DFT results

Within HSE06 hybrid DFT, BaPbBe$_{2}$F$_{8}$ (#12) is found to have a calculated minimum direct band gap of 7.07 eV, a calculated band gap including spin-orbit coupling of 6.46 eV and a calculated min. direct gap (incl. SOC) of 6.46 eV. Within HSE06 hybrid DFT, Rb$_{3}$H$_{2}$(BH$_{4}$) (#36) is found to have a calculated minimum direct band gap of 4.61 eV and a calculated band gap including spin-orbit coupling of 4.51 eV. RbKNa$_{2}$Li$_{12}$Si$_{4}$O$_{16}$ (#87) was studied in HSE06 hybrid DFT, where its calculated minimum direct band gap equals 6.75 eV and its calculated band gap including spin-orbit coupling equals 6.68 eV. SrAu$_{2}$(SO$_{4}$)$_{4}$ (#12) was studied in HSE06 hybrid DFT, where its calculated minimum direct band gap equals 3.62 eV, its calculated band gap including spin-orbit coupling equals 3.68 eV and its calculated min. direct gap (incl. SOC) equals 3.69 eV. Measurements on AgSbSe2 (Fm-3m) find a band gap of 0.58 eV (298 K). Within r2SCAN+rVV10, AgSbSe2 (C2/c) is found to have a calculated minimum direct band gap of 1.08 eV and a calculated band gap including spin-orbit coupling of 0.68 eV. Ga$_{4}$BiAs$_{3}$ (#215) was studied in GW (G₀W₀@HSE06), where its calculated minimum direct band gap equals 0.40 eV, its Z(VBM) equals 0.75 and its quasiparticle residue at the bottom of the conduction band equals 0.76. Within HSE06 hybrid DFT, AcPaS$_{4}$ (#123) is found to have a calculated minimum direct band gap of 1.52 eV, a calculated band gap including spin-orbit coupling of 1.22 eV and a calculated min. direct gap (incl. SOC) of 1.38 eV. Within HSE06 hybrid DFT, Na$_{3}$Sr$_{3}$Bi$_{2}$P (#189) is found to have a calculated minimum direct band gap of 1.14 eV, a calculated band gap including spin-orbit coupling of 0.82 eV and a calculated min. direct gap (incl. SOC) of 0.82 eV. MnScSe3 (C2/m) was studied in HSE06 hybrid DFT, where its calculated minimum direct band gap equals 0.78 eV. BaYGe$_{4}$N$_{7}$ (#186) was studied in GW (G₀W₀@r2SCAN), where its calculated minimum direct band gap equals 3.07 eV, its Z(VBM) equals 0.77, its quasiparticle residue at the bottom of the conduction band equals 0.82, its calculated band gap including spin-orbit coupling equals 3.07 eV and its calculated min. direct gap (incl. SOC) equals 3.07 eV. Within HSE06 hybrid DFT, MgCrP4O12 (C2/c) is found to have a calculated minimum direct band gap of 3.71 eV. LiTcO$_{2}$F$_{4}$ (#113) was studied in HSE06 hybrid DFT, where its calculated minimum direct band gap equals 4.23 eV and its calculated band gap including spin-orbit coupling equals 4.17 eV. Within HSE06 hybrid DFT, NiAsF (#4) is found to have a calculated minimum direct band gap of 1.06 eV. Within HSE06 hybrid DFT, KHg$_{2}$RuBr$_{8}$ (#2) is found to have a calculated minimum direct band gap of 1.86 eV. K$_{3}$Pu$_{2}$ZrSe$_{6}$ (#12) was studied in HSE06 hybrid DFT, where its calculated minimum direct band gap equals 0.27 eV. BiMg2HfO6 (R3) was studied in HSE06 hybrid DFT, where its calculated minimum direct band gap equals 2.48 eV and its calculated band gap including spin-orbit coupling equals 0.90 eV. Ba3Zn2P4 (C2/m) was studied in HSE06 hybrid DFT, where its calculated minimum direct band gap equals 0.31 eV, its calculated band gap including spin-orbit coupling equals 0.18 eV and its calculated min. direct gap (incl. SOC) equals 0.31 eV. Within HSE06 hybrid DFT, K2IBr (Pmmn) is found to have a calculated minimum direct band gap of 4.97 eV, a calculated band gap including spin-orbit coupling of 4.70 eV and a calculated min. direct gap (incl. SOC) of 4.70 eV. Within HSE06 hybrid DFT, Fe$_{5}$Sb(PO$_{4}$)$_{6}$ (#1) is found to have a calculated minimum direct band gap of 2.40 eV and a calculated band gap including spin-orbit coupling of 2.31 eV. SrLaAuTe3 (Pnma) was studied in r2SCAN+rVV10, where its calculated minimum direct band gap equals 1.16 eV and its calculated band gap including spin-orbit coupling equals 0.98 eV. Be2(PO4)(OH)·2H2O (P21/c) was studied in r2SCAN+rVV10, where its calculated minimum direct band gap equals 6.37 eV. CuRhF$_{6}$ (#163) was studied in HSE06 hybrid DFT, where its calculated minimum direct band gap equals 1.12 eV. C$_{8}$H$_{13}$CuN$_{5}$O$_{7}$ (#2) was studied in HSE06 hybrid DFT, where its calculated minimum direct band gap equals 3.67 eV. Within r2SCAN+rVV10, Ba2CrTaSe6 (C2/m) is found to have a calculated minimum direct band gap of 0.82 eV and a calculated band gap including spin-orbit coupling of 0.66 eV.